DFT results

crystal, space group, theory, result, experiment
hauerite (manganese disulfide), "Pa-3, cubic", HSE06, computed least direct gap 2.40 eV, -
8H-SiC, P63mc, HSE06, computed least direct gap 3.85 eV, "SiC (cubic, F-43m): smallest direct gap = 6.0 eV (300 K)"
tetragonal Mg2KCs2F7, "I4/mmm, tetragonal", HSE06, computed least direct gap 8.84 eV, -
orthorhombic magnesium tetraboride, "Pnma, orthorhombic", HSE06, computed least direct gap 1.08 eV, -
monoclinic InBi3S6, "P2_1/m, monoclinic", HSE06, computed least direct gap 1.78 eV; computed band gap with spin-orbit coupling 1.38 eV, -
monoclinic TaLaCa2O6, "P2_1, monoclinic", HSE06, computed least direct gap 6.06 eV; computed band gap with spin-orbit coupling 5.89 eV, -
La3N2Cl3, Cmmm, HSE06, computed least direct gap 2.98 eV; computed band gap with spin-orbit coupling 2.97 eV, -
Mg2CdO3, P-3m1, HSE06, computed least direct gap 3.81 eV, -
NaLiFe2Sn4O12, C2, r²SCAN+U, computed least direct gap 2.38 eV, -
rhombohedral AlScCO, "R-3m, rhombohedral", HSE06, computed least direct gap 2.43 eV, -
monoclinic ScYSrTe4, "P2/m, monoclinic", HSE06, computed least direct gap 1.02 eV; computed band gap with spin-orbit coupling 0.73 eV, -
chernovite-(Y) (yttrium arsenate), -, HSE06, computed least direct gap 6.11 eV, -